Computed values

r2SCAN+rVV10 run on Cu6NbWTe8 [P-4m2] finished: D(E_F) with spin-orbit interaction = 0.34 per eV per atom
r2SCAN run on TaRu3 [R-3m] finished: D(E_F) with spin-orbit interaction = 1.10 per eV per atom, SOC-corrected cohesive energy = 6.66 eV atom⁻¹
r2SCAN+rVV10 run on GeSbS [C2/m] finished: D(E_F) with spin-orbit interaction = 0.17 per eV per atom
r2SCAN+rVV10 run on Ba5Sb5As2 [C2/m] finished: D(E_F) with spin-orbit interaction = 0.39 per eV per atom
r2SCAN run on Nb14WAu [Cmmm] finished: D(E_F) with spin-orbit interaction = 0.91 per eV per atom
r2SCAN run on Au4Ge2Bi3 [P-1] finished: D(E_F) with spin-orbit interaction = 0.42 per eV per atom
r2SCAN run on Mg6ZnBi [Amm2] finished: D(E_F) with spin-orbit interaction = 0.35 per eV per atom
r2SCAN run on Hf2ZrSb [Cmcm] finished: D(E_F) with spin-orbit interaction = 0.52 per eV per atom